Simulation summary

fluorinated monoclinic HfO2(-111) with a surface F density of 18.3 × 10¹⁴ cm⁻², surface Hf atom (bonded to 4 F and 4 O; 2.2 Å below the adsorbate-free surface's top heavy atom) beside intact adsorbed EtCOOH, coverage 0.76 per nm²
functional: PBEsol ΔSCF on r²SCAN+rVV10 geometries
remark: its lab check passed, but had no case like this; the surface is metastable, as it has a lower form; its calibration, in a metal, may not carry over; a bond of the surface opens; less sure for a transition metal in a compound
Hf 4f7/2 BE (vs. E_vac of the adsorbate-free surface, one-point calibration to experiment): 24.18 eV